Within DFT-r2SCAN, La8RuGe2 [C2/m] is found to have a mean atoms-in-molecules (AIM) basin volume for La of 30.4 Å3, a mean atoms-in-molecules (AIM) basin volume for Ru of 33.3 Å3 and a mean atoms-in-molecules (AIM) basin volume for Ge of 34.2 Å3. La12Pd5Sn [Immm] was studied in DFT-r2SCAN, where its mean atoms-in-molecules (AIM) basin volume for La equals 29.8 Å3, its mean atoms-in-molecules (AIM) basin volume for Pd equals 30.0 Å3 and its mean atoms-in-molecules (AIM) basin volume for Sn equals 48.0 Å3. Within DFT-r2SCAN, GaCaLiN2 [#14] is found to have a mean atoms-in-molecules (AIM) basin volume for Li of 3.0 Å3, a mean atoms-in-molecules (AIM) basin volume for Ca of 11.8 Å3, a mean atoms-in-molecules (AIM) basin volume for Ga of 10.2 Å3 and a mean atoms-in-molecules (AIM) basin volume for N of 16.8 Å3. Within DFT-r2SCAN, InMgSm [#189] is found to have a mean atoms-in-molecules (AIM) basin volume for Sm of 23.1 Å3, a mean atoms-in-molecules (AIM) basin volume for Mg of 9.2 Å3 and a mean atoms-in-molecules (AIM) basin volume for In of 46.8 Å3. Within r2SCAN+rVV10, HgSrGeS4 [#40] is found to have a mean atoms-in-molecules (AIM) basin volume for Sr of 19.2 Å3, a mean atoms-in-molecules (AIM) basin volume for Hg of 23.5 Å3, a mean atoms-in-molecules (AIM) basin volume for Ge of 12.4 Å3 and a mean atoms-in-molecules (AIM) basin volume for S of 28.8 Å3. Within DFT-r2SCAN, Ga4PtIr [#141] is found to have a mean atoms-in-molecules (AIM) basin volume for Ir of 23.5 Å3, a mean atoms-in-molecules (AIM) basin volume for Pt of 23.9 Å3 and a mean atoms-in-molecules (AIM) basin volume for Ga of 13.9 Å3. Within DFT-r2SCAN, face-centered cubic elemental thallium is found to have a mean atoms-in-molecules (AIM) basin volume for Tl of 29.8 Å3. RhSrSb [#62] was studied in DFT-r2SCAN, where its mean atoms-in-molecules (AIM) basin volume for Sr equals 18.5 Å3, its mean atoms-in-molecules (AIM) basin volume for Rh equals 24.5 Å3 and its mean atoms-in-molecules (AIM) basin volume for Sb equals 28.0 Å3.